r2SCAN ΔSCF gives C on O's site next to N on O's site in monoclinic HfO2 [P21/c] (charge +1, on the O site with 3 Hf at 2.04 to 2.14 Å, atom: Hf with 5 O at 2.10 to 2.16 Å, 1 N at 2.12 Å and 1 C at 2.31 Å, 2.1 Å from the defect) (remark: such values missed their lab check, which had only other elements; the frozen core may make Hf's shifts 10 to 20% too large) a Hf 4f core-level shift relative to the perfect crystal of -0.46 eV, an initial-state contribution to the Hf 4f core-level shift relative to the perfect crystal of -0.11 eV and a screening contribution to the Hf 4f binding-energy shift with respect to the pristine crystal of -0.35 eV.
PBEsol ΔSCF on HSE06 geometries predicts that a Hf atom (bonded to 2 H at 1.92 to 2.00 Å and 6 O at 2.09 to 2.57 Å; bonded to the added H; 1.3 Å into the monoclinic HfO2 from the interface) at an O vacancy with added 2 H (charge -2; 1.2 Å into the monoclinic HfO2 from the interface) in a stack of monoclinic HfO₂(001)/amorphous SiO₂ stack (remark: atoms' shifts narrowly missed their lab check; one small model of the interface; the frozen core made Hf's shifts 21% too large in test molecules) has a Hf 4f core-level shift (CLS) referenced to the mean binding energy within the m-HfO₂ in the absence of the defect of -1.50 eV, an initial-state binding-energy shift ΔE_init of Hf 4f w.r.t. the interior average of pristine monoclinic-phase HfO₂ of -0.75 eV and a Hf 4f final-state shift relative to the mean line of the defect-free monoclinic HfO₂ interior of -0.75 eV.
r2SCAN ΔSCF on HSE06 geometries gives a Hf atom (bonded to 7 O at 2.05 to 2.25 Å; 5.9 Å into the amorphous HfO2 from the interface) in a stack of (001)Si/HfO₂ structure (remark: atoms' shifts narrowly missed their lab check; one small model of the interface; a final state kept from drawing electrons into an empty level; the frozen core made Hf's shifts 21% too large in test molecules) a ΔBE(Hf 4f) vs. the amorphous HfO₂ interior mean of 0.07 eV.
HSE06 ΔSCF gives a Hf atom (bonded to 6 O at 1.99 to 2.71 Å; 2.2 Å from the defect's centre; 0.7 Å into the amorphous HfO2 from the interface) at an O vacancy (charge +2; 0.3 Å into the amorphous Al2O3 from the interface) in a stack of amorphous HfO₂ on an amorphous Al₂O₃ substrate (remark: atoms' shifts narrowly missed their lab check; one small model of the interface; includes a wider rearrangement of the stack; atoms move off their sites; the defect has rebonded away from its first site; the frozen core made Hf's shifts 21% too large in test molecules; not converged with the cell's size) an EB(Hf 4f, with defect) − EB(Hf 4f, same atom without defect) of 0.73 eV.
r2SCAN ΔSCF on HSE06 geometries gives a Hf atom (bonded to 6 O at 2.10 to 2.18 Å; 2.2 Å from the defect's centre; 4.1 Å into the orthorhombic Hf0.5Zr0.5O2 from the interface) at an O vacancy (charge +1; spin moment 1 μB; 3.0 Å into the orthorhombic Hf0.5Zr0.5O2 from the interface) in a stack of orthorhombic Hf0.5Zr0.5O2(100) on amorphous SiO2 (remark: atoms' shifts narrowly missed their lab check; one small model of the interface; the alloy is an ordered stand-in; the mean of any spin-split line; the frozen core made Hf's shifts 21% too large in test molecules) an EB(Hf 4f, with defect) − EB(Hf 4f, same atom without defect) of -0.17 eV.
HSE06 ΔSCF on r2SCAN geometries gives the Sc_Hf defect in monoclinic HfZrO₄ [Pc, monoclinic] (polar orthorhombic phase, Hf and Zr in alternate (001) planes, charge -1, atom: Hf with 7 O at 2.05 to 2.26 Å, 3.5 Å from the defect) (remark: such values missed their lab check, which had only other elements; the frozen core may make Hf's shifts 10 to 20% too large) a Hf 4f core-level shift relative to the perfect crystal of -0.21 eV.
r2SCAN ΔSCF predicts that a Hf atom (bonded to 6 O at 1.98 to 2.40 Å and 1 N at 2.51 Å; 3.7 Å from the defect's centre; 2.7 Å into the monoclinic HfO2(010) from the electrode's outer plane) at Ti on Hf's site (3.3 Å into the monoclinic HfO2(010) from the electrode's outer plane) in a stack of monoclinic HfO₂(010) slab contacted on both sides by TiN(001) (remark: atoms' shifts narrowly missed their lab check; one small model of the interface; the stack has a lower, rebuilt form; includes a wider rearrangement of the stack; without the defect, a final state screened by an electron from the metal, up to 1 eV under the poorly screened one; a final state screened by an electron from the metal, up to 1 eV under the poorly screened one; the frozen core made Hf's shifts 21% too large in test molecules) has an EB(Hf 4f, with defect) − EB(Hf 4f, same atom without defect) of 0.52 eV.